DFT results

According to PBEsol, tetragonal Ni2FeGe in P4/mmm (biaxially strained by -2% in the (001) plane) (remark: not the ground state) has a DOS within ~0.2 eV of EF of 0.717 states/eV per atom, a mean Fermi speed of 1.949 10⁵ m/s, a spin polarisation of the electronic states near the Fermi level of -67.89 %, a largest atomic spin magnetic moment of 1.946 μB, a strain energy of 9.173 meV per atom and a mean biaxial stress (tension positive) of -6.887 GPa.